Simulation summary

compound & space group & system & functional & remark & result & expt. \\
\hline
tetragonal BaLuF$_5$ & P4/mmm & - & GGA-PBEsol & - & elastic Debye temperature 370.7 K & - \\
orthorhombic ScCN$_2$F & Cmcm & - & LDA & - & bulk modulus 108 GPa & - \\
HfZrAl2 & Amm2 & - & PET-OMAD-S (machine-learned potential) & - & shear modulus (Hill average) 64.52 GPa; Young's modulus (Hill average) 160.5 GPa; Poisson's ratio (Hill average) 0.244; longitudinal speed of sound in a polycrystal 5.171 km/s; transverse speed of sound in a polycrystal 3.010 km/s; elastic Debye temperature 373.4 K & - \\
orthorhombic LiGeNO & Pmmn & - & HSE & - & theoretical band gap 3.49 eV & - \\
cubic Li$_3$As & Fm-3m & - & MS0 & - & energy of formation -0.75 eV/atom & Li3As (P63/mmc): formation enthalpy -340 kJ/mol, or -0.881 eV/atom \\
orthorhombic CuSnSb$_2$ & Cmmm & - & r²SCAN & - & lowest optical phonon at the zone centre (negative if imaginary) 64.85 cm⁻¹ & - \\
cubic MgHfNiZn & F-43m & lattice fixed to that of MgHfPtZn & LDA & - & lowest optical phonon at the zone centre (negative if imaginary) 88.55 cm⁻¹ & - \\
orthorhombic MgInNO & Pmc2$_1$ & - & GGA-PBEsol & without LO-TO splitting & top optical phonon 584 cm-1 & - \\
rhombohedral ordered Rb$_{0.8}$K$_{0.2}$H & R-3m & - & optB88-vdW & - & volume 24.0 Å³/atom & - \\
PdAu2Sn4 & R-3m & +3% uniaxial strain along [0001], other dimensions held & r²SCAN & - & lowest optical phonon at the zone centre (negative if imaginary) 18.85 cm⁻¹ & - \\
rhombohedral MgSbO$_3$ & R-3 & lattice fixed to that of MgBiO$_3$ & r²SCAN & - & mean distance to the nearest neighbour 2.095 Å; mean distance from the Sb site to its 6 nearest neighbours 2.207 Å & - \\
monoclinic Na$_2$YSbTe$_4$ & P2/m & - & r2SCAN+D3(BJ)-ATM & - & mean electronic relative permittivity 9.462; long-wavelength refractive index (mean over directions) 3.076 & - \\
tetragonal La$_3$RuZn$_2$ & P4/mmm & ε$_{biax}$ = -1.6% in the (001) plane & HSE & without LO-TO splitting & top optical phonon 139 cm-1 & - \\
trigonal SnGeSSe$_3$ & P3m1 & - & sX-LDA & - & theoretical band gap 0.38 eV & - \\
trigonal Al$_3$BP$_3$Sb & P3m1 & - & r²SCAN & - & volume 20.2 Å³/atom & - \\
tetragonal CuAl$_2$AsSe$_2$ & I-4m2 & - & PET-OMat-S (machine-learned potential) & - & shear modulus (Hill average) 31.86 GPa; Young's modulus (Hill average) 82.17 GPa; elastic constant C11 116.6 GPa; elastic constant C12 29.57 GPa; elastic constant C13 50.59 GPa; elastic constant C33 91.38 GPa & - \\
cubic TiCu$_5$ & F-43m & - & GGA-PBEsol & - & bulk modulus 161 GPa & - \\
hexagonal CaP & P-62m & - & r²SCAN & - & theoretical smallest direct gap 1.362 eV & - \\
hexagonal TaRh$_5$ & P-62m & - & r²SCAN & - & density of states within about 0.2 eV of the Fermi level 1.174 states/eV per atom; Drude plasma energy (mean over directions) 4.405 eV; Drude plasma energy (in the basal plane) 4.039 eV; Drude plasma energy (along c) 5.058 eV; resistivity times mean free path, ρλ (mean over directions) 8.294 10⁻¹⁶ Ω m²; resistivity times mean free path, ρλ (in the basal plane) 10.58 10⁻¹⁶ Ω m² & - \\
B19 MoRh & Pmma & strained +1.5% in shear between [100] and [001] & HSE & - & density of states within about 0.2 eV of the Fermi level 0.568 states/eV per atom; mean Fermi velocity 6.484 10⁵ m/s; energy relative to the unstrained cell -2.836 meV/atom; shear stress 0.245 GPa & - \\
monoclinic BaCaH$_2$O$_2$At$_2$ & Cm & - & r2SCAN+rVV10 & doubtful: it includes the strain energy of another functional's geometry & energy of formation -2.03 eV/atom & - \\
monoclinic InGa$_6$P$_4$Sb$_3$ & Cm & - & GGA-PBEsol & - & volume 24.1 Å³/atom & - \\
tetragonal SnSe$_2$ & I4/mmm & - & HSE & - & theoretical band gap 0.00 eV & SnSe2 (CdI2 type, P-3m1): band gap 0.97 eV (single crystal, 300 K, indirect, forbidden transitions, optical absorption edge) \\
rhombohedral NaGaO$_2$ & R3m & - & r²SCAN & - & theoretical band gap 3.90 eV & - \\